crystal  symmetry  case  observed  functional  remark  result
Er3Rh2In3  P-62m  -  -  r2SCAN  -  modulus of elasticity in shear 39 GPa; elastic modulus 102 GPa
Ru2Ir3 intermetallic  C2/c, #15  (112)-oriented surface  -  r2SCAN  -  E_surf 2.93 J/m^2
In3AsSe6  P-1  Pd on As's site  -  the study of a defect (r2SCAN+rVV10, against HSE06's band edges)  -  energy of formation of the defect with the Fermi energy at the gap centre, in the growth limit that favours it 0.84 eV
La10Sb3Te3  P-62m, #189  -  -  r2SCAN+rVV10  -  bulk modulus B 59 GPa
LaMg5Ir2 intermetallic  Immm, #71  neutral vacancy on the magnesium sublattice (VMg), in the magnesium-rich limit  -  r2SCAN  -  E_f 1.43 eV
silver gallium sulfide (AgGa5S8)  F-43m, #216  -  -  HSE06  -  computed bandgap energy 1.05 eV
Al5As3S3  Cm  -  -  r2SCAN+rVV10  -  modulus of elasticity in shear 34 GPa; elastic modulus 85 GPa
Cu16Ga15WSe24S8  P1  -  -  r2SCAN  the magnetic order is undecided  total magnetic moment per atom 0.02 Bohr magnetons per atom
Zr4ON  I41md, #109  -  -  r2SCAN  -  crystal density 6.81 g/cm3; energy relative to the most stable decomposition products 20 meV atom⁻¹; crystal binding energy relative to isolated atoms 6.73 eV per atom; electronic DOS g(EF) 0.40 per eV per atom
lead titanium oxide (PbTi2O6)  C2/m, #12  -  -  B3LYP  -  total magnetic moment per atom 0.00 Bohr magnetons per atom
ordered Ga0.875Al0.125RhF6  R-3, #148  -  -  r2SCAN0  -  formation energy from the elements -2.59 eV per atom
scandium bromide (Sc2Br3)  C2/m, #12  -  -  HSE06  -  computed direct band gap 1.27 eV; computed electronic band gap Eg with SOC included 1.10 eV
Mn2SiO4  Pnma, #62  -  formation enthalpy -1730.5 kJ/mol (298 K)  r2SCAN+U  -  formation energy from the elements -2.53 eV per atom
FeIr5 intermetallic  Cmmm, #65  (131)-oriented surface  -  r2SCAN  -  E_surf 2.43 J/m^2
CaRhCu  Pnma  -  -  r2SCAN+rVV10  -  crystal density 6.40 g/cm3; energy relative to the most stable decomposition products 195 meV atom⁻¹; crystal binding energy relative to isolated atoms 4.19 eV per atom; electronic DOS g(EF) 0.58 per eV per atom
LiBa4Sb3O12  Im-3m  -  -  r2SCAN  -  V/N 14.0 A^3/atom
Zr3SiO8  I-42m, #121  -  -  PBE0  -  total magnetic moment per atom 0.00 Bohr magnetons per atom
Rb16K7AgRh8Cl48  P-3m1, #164  -  -  HSEsol  -  crystal density 2.80 g/cm3; energy relative to the most stable decomposition products 7 meV atom⁻¹
Ti5Si3C  P63/mcm, #193  (10-11)-oriented surface  -  PBEsol  -  work function 3.70 eV
silver vanadium oxide (AgV3O8)  P21/m, #11  -  -  HSE06  -  formation energy from the elements -2.10 eV per atom
magnesium cadmium telluride (MgCd2Te3)  Cc, #9  -  -  HSE06  -  computed direct band gap 2.13 eV; computed electronic band gap Eg with SOC included 1.84 eV
SrMg2N2  P-3m1  -  -  r2SCAN  -  crystal density 3.81 g/cm3; energy relative to the most stable decomposition products -30 meV atom⁻¹; crystal binding energy relative to isolated atoms 3.83 eV per atom
KOCN  Ima2  -  -  r2SCAN  -  bulk modulus B 25 GPa
hafnium bismuth telluride (Hf4Bi3Te)  Pmmn, #59  -  -  r2SCAN+rVV10, for its lowest face  -  E_surf 0.26 J/m^2; work function Φ 4.42 eV